Within HSE, WCoAs2 (P6_3/mmc, No. 194) (keeping the CoWP2 lattice) is found to have a computed energy gap of 0.00 eV.
C8H6S2 (P2_1/c, No. 14) (+1.5% strain along [001], no Poisson relaxation) was studied in DD-r2SCANH, where its computed energy gap equals 4.78 eV.
Within GW (G₀W₀@HSE06), Al3InSbAs3 (Pmm2, No. 25) is found to have a computed energy gap of 1.79 eV.
Within BEEF-vdW, copper germanium selenide (Cu2GeSe3) (Fdd2, No. 43) (at p = 6 GPa) is found to have a computed energy gap of 0.00 eV. Measurements on Cu2GeSe3 (diamond type) at ambient pressure find a band gap of 0.8 eV.
V2Cu6S4TeSe3 (Cm, No. 8) (under biaxial strain of +1% in the (001) plane) was studied in HSE, where its computed energy gap equals 1.64 eV.
Within BEEF-vdW, Ta4Sn4TeSe3 (I4mm, No. 107) is found to have a computed energy gap of 0.00 eV.
Within WC, Nb2HfP (Cmcm, No. 63) is found to have a computed energy gap of 0.00 eV.
Within optB88-vdW, Li3Ag5 (P4/mmm, No. 123) (under biaxial strain of +1% in the (110) plane) is found to have a computed energy gap of 0.00 eV.
Within HSE, K2Sb2SSe3 (P1, No. 1) (at p = 8 GPa) is found to have a computed energy gap of 1.06 eV.
Within r²SCAN, Lu3InC (Pm-3m) (+0.8% biaxial strain in the (110) plane) is found to have a computed energy gap of 0.00 eV.
C4H7BrINTe2 (Cc, No. 9) (uniaxially strained by +1% along [001]) was studied in GGA-PBEsol, where its computed energy gap equals 1.60 eV.
Ru4CoAu4 (I4/mmm) (-3.6% biaxial strain in the (100) plane) was studied in PBEsol+DMFT, where its computed energy gap equals 0.00 eV.